Computed values

## BaSr4Ca8 [#12], (110) slab, slab thickness = 15.5 Å
r2SCAN results
electronic density of states near the Fermi level (within about 0.2 eV): 1.253 states/eV per atom

## Co2PtTe6 [#162]
HSE06 results
calculated band gap Eg: 0.00 eV

## Fe2P2O7 [C2/m]
r2SCAN results
remark: doubtful: the cells may differ in a second way, such as a distortion that only some of them made, so their differences needn't come from the stated change
length of lattice vector a: 6.528 angstrom
b-axis length: 8.007 angstrom
c: 4.706 angstrom

## TaNbIrAl3 [#186]
PET-OMat-S (machine-learned potential) results
shear sound speed (polycrystalline): 3.131 km/s
θD from the mean sound velocity: 414.5 K

## ordered Sc0.25In0.25Al0.5N [#12], (010) slab, slab thickness = 4.6 Å
r2SCAN+rVV10 results
electron work function: 4.25 eV

## Li2CaGe [#225], (110) slab, slab thickness = 11.6 Å
PBEsol results
remark: doubtful
electron work function: 3.03 eV

## CoNi3Cu2 [#164]
HSE06 results
net magnetic moment μ: 0.69 μB/atom

## Sr2MgAg [P4/mmm]
PBEsol results
electronic density of states near the Fermi level (within about 0.2 eV): 0.868 states/eV per atom
modulus of rigidity (Hill average): 13.94 GPa
polycrystalline Young's modulus (Hill): 35.40 GPa
elastic modulus C11: 43.59 GPa
elastic modulus C12: 15.99 GPa
elastic modulus C13: 20.36 GPa

## cinnabar-type mercury selenide [#154], Cl(Se), site fraction 1/12
MACE-MPA-0+D3(BJ) (machine-learned potential) results
substitutional energy: -0.87 eV

## Mg4Rh5Ge [#123]
PET-OMAD-S (machine-learned potential) results
bulk modulus B0: 133 GPa

## Y3PtAl3Ge2 [P-62m], (10-10) surface, 12.0 Å film
r2SCAN results
electronic density of states near the Fermi level (within about 0.2 eV): 0.215 states/eV per atom

## TiNb4C4 [#87], O(C), site fraction 1/16
HSE06 results
electronic density of states near the Fermi level (within about 0.4 eV): 0.320 states/eV per atom

## Hf3TiSe8, neutral Hf vacancy (site 2 of 2) in a sheet, 36-atom cell, from the pure elements
MACE-MPA-0 (machine-learned potential) results
formation energy E_f: 6.31 eV

## ZrTaCo3Ni [#160]
r2SCAN results
remark: doubtful
E_form: -0.17 eV/atom

## B2 NiAl [Pm-3m], Ir substituting for Al, 1 in 16
PBEsol results
substitutional energy: 1.22 eV

## Mg3LaY2Ir3 [#38]
vdW-DF-C09 results
remark: doubtful: it includes the strain energy of another functional's geometry
E_form: -0.60 eV/atom

## RbNiBr3 [P63/mmc], (11-20) surface, 14.5 Å film
HSE06 results
remark: not the ground state
CBM depth below vacuum: 3.64 eV

## Rh2PtIn [I4/mmm], (100) surface, 8.0 Å film
HISS results
electronic density of states near the Fermi level (within about 0.2 eV): 0.519 states/eV per atom

## CeIrIn5 [#123], Ga(In) (12-fold site), site fraction 1/20
PBEsol+SOC results
electronic density of states near the Fermi level (within about 0.4 eV): 1.086 states/eV per atom
largest local spin magnetic moment μ_spin: 0.502 Bohr magnetons
magnitude of the largest atomic orbital magnetic moment: 0.351 Bohr magnetons

## CaZn2Sb2 [#38], (110) slab, slab thickness = 12.2 Å
HSE06 results
remark: doubtful: it includes the strain energy of another functional's geometry
specific surface energy: 0.70 J/m^2

## ordered EuSe0.5S1.5 [#44]
PBEsol results
electronic density of states near the Fermi level (within about 0.4 eV): 1.503 states/eV per atom
spin polarization near the Fermi level: 93.85 %
largest local spin magnetic moment μ_spin: 6.241 Bohr magnetons
excess enthalpy over a mechanical mixture of Immm EuSe2 and Immm EuS2: -10.16 meV atom⁻¹

## Sc2Rh6B [Fm-3m], (111) surface, 4.6 Å film
r2SCAN results
electron work function: 4.64 eV

## Fe2PtAl3 [#123]
PBEsol results
electronic density of states near the Fermi level (within about 0.4 eV): 0.772 states/eV per atom
spin polarization near the Fermi level: -18.57 %
largest local spin magnetic moment μ_spin: 0.209 Bohr magnetons

## NbCrMo [#74]
optB88-vdW results
calculated band gap Eg: 0.00 eV